Crystal	Space group	Case	Theory	Remark	Ionization energy [eV]	measured
Bi2Sb2Se3Te3	C2/m	sheet, 1 layer	PBE+D3	-	5.36	-
BaCd₂P₂	P3̄m1, no. 164	(101̄1)-oriented surface, d_slab = 6.9 Å	PBE	-	3.65	-
Bi₂BrCl₄I	-	two-dimensional crystal	MS2	doubtful	7.46	-
GeSi₂	C2/m, no. 12	(001)-oriented surface, 10.0-Å-thick slab passivated with hydrogen	PBE0@PBE	-	5.63	-
BaSeS	Cc	(010) surface, 4.9 Å film	PBE	-	5.27	-
AgCl₂Li	R3̄m, no. 166	(101̄0)-oriented surface, d_slab = 6.4 Å	LDA	-	6.16	-
BeO₂Zn	I4̄2d, no. 122	(110)-oriented surface, d_slab = 4.5 Å	PBEsol	-	6.34	-
FePSe₃	R3̄, no. 148	two-dimensional crystal, 2-layer stack	LDA	doubtful	5.04	-
HfSe₆Zr	Pm, no. 6	two-dimensional crystal, thickness 1 layer	PBE+D3(BJ)	doubtful	5.22	-
Al₄Ga₂SSe₅	-	two-dimensional crystal	PBE	doubtful	5.96	-
Bi₃SbSeTe₅	-	two-dimensional crystal	PBEsol+D3(BJ)	doubtful	5.32	-
Sr₂NF (strontium nitride fluoride)	R3̄m, no. 166	(112̄0)-oriented surface, d_slab = 7.6 Å	HSE06	-	2.77	-
MgO (magnesia)	F4̄3m, no. 216	(110)-oriented surface, d_slab = 8.2 Å	r²SCAN+D4	-	5.71	MgO (Fm-3m): ionisation energy 6.7 eV (MIES)
2H-vanadium disulfide	-	two-dimensional crystal, thickness 1 layer	vdW-DF	-	5.94	-
Pt2SSe3	Pm	sheet, 2 layers	r²SCAN+D3(BJ)	doubtful	5.18	-
TiPtSi	F-43m	(110) surface, 10.4 Å film	SCAN	-	4.39	-